First-principles data

According to r²SCAN, the (011) face of AsCuTe (Pnma, No. 62) (slab: large) has a ΔE_H* (r2SCAN) of -0.15 eV, a ΔE_S* (r2SCAN) of 0.14 eV and a r2SCAN adsorption energy of H relative to that of S of -0.29 eV.